DFT results

formula  method  remark  binding energy (positive if they attract) (between neutral defects) [eV]
O on S's site beside O on S's site in the same plane in free-standing monolayer 2H-MoS2  HSE06 hybrid DFT  not checked against measurements  -0.03
Mo on W's site beside O on Se's site in free-standing monolayer 2H-WSe2  rev-vdW-DF2  not checked against measurements  -0.06
Ti-doped 2H-WS2 monolayer (free-standing) with Ti replacing W and a neighbouring adsorbed H atom  r²SCAN+rVV10  the same atoms are lower as another defect; not checked against measurements  1.60
Sn on B's site beside Cl on N's site in free-standing monolayer h-BN  r²SCAN+rVV10  depends on the cell's size; not checked against measurements  3.81
Ti_Mo with an adjacent Se vacancy in freestanding single-layer 2H-MoSe2  HSE06 hybrid DFT  not checked against measurements  0.39
O on Te's site beside a vacancy of Te across the layer in free-standing monolayer 2H-MoTe2  r²SCAN+rVV10  not checked against measurements  0.54